Computed values

Crystal & Symmetry & Theory & V/N [Å^3/atom] \\
\hline
CaEuAl8 & Cmmm & PET-OMat-S (machine-learned potential) & 21.2 \\